Simulation summary

r²SCAN+D3(BJ) predicts that TiPtSSe3 (space group Pm) (+0.75% biaxial strain in the (100) plane) has a lattice constant a of 5.841 Å, a lattice constant b of 3.610 Å, a lattice constant c of 6.000 Å, a density of 6.720 g/cm³, a mean distance to the nearest neighbour of 2.426 Å and a shortest distance from Ti to its first shell of neighbours of 2.296 Å.